r2SCAN+rVV10 run on Ir (111) on a Bi₄Se₃ (0001) substrate finished: work of separation W_sep = 1.72 J/m^2, shortest interfacial contact distance = 2.70 Å, contact potential = 1.13 eV
r2SCAN+rVV10 run on HgF₂ (110) on a tetragonal BaTiO₃ (100) substrate, lattice match 3 finished: work of separation W_sep = 1.45 J/m^2, shortest interfacial contact distance = 1.93 Å, interface dipole = -0.106 eV
r2SCAN+rVV10 run on hexagonal Co (0001) on a Si (111) substrate (remark: this method failed a lab check: work of separation) finished: work of separation W_sep = 3.50 J/m^2
r2SCAN+rVV10 run on InNbO₄ (110) on an InAs (110) substrate finished: work of separation W_sep = 0.621 J/m^2, shortest interfacial contact distance = 2.06 Å, interface dipole = 0.163 eV
r2SCAN+rVV10 run on Fm-3m Au(100) on P-3m1 Pr2O2Se(0001) (remark: this method failed a lab check: work of separation) finished: work of separation W_sep = 0.959 J/m^2
r2SCAN+rVV10 run on SmRh (110) on a Sc₅Si₃ (101̄0) substrate finished: work of separation W_sep = 2.67 J/m^2, shortest interfacial contact distance = 2.34 Å, contact potential = -1.20 eV
r2SCAN+rVV10 run on ZnSiO₃ (110) on a CuGaSe₂ (101) substrate finished: work of separation W_sep = 0.657 J/m^2, shortest interfacial contact distance = 1.86 Å, interface dipole = 0.641 eV
r2SCAN+rVV10 run on Cmcm Sr2Ta2O7(010) on I-42d CuGaSe2(101), fit 2 finished: work of separation W_sep = 0.405 J/m^2, shortest interfacial contact distance = 1.98 Å, interface dipole = -0.763 eV